1. monoclinic HfTiSnSe₅S [No. 8]: HSE06+D3 formation energy referenced to the Cm phases of HfTiSnS₆ and HfTiSnSe₆ -3.832 meV per atom